Computed values

- yttrium ruthenium arsenide YRu2As2 in I4/mmm: DFT (r2SCAN) shear modulus 70 GPa, elastic modulus 181 GPa
- Ti-Sn compound Ti2Sn in P63/mmc: DFT-PBE shear modulus 58.6 GPa, elastic modulus 150 GPa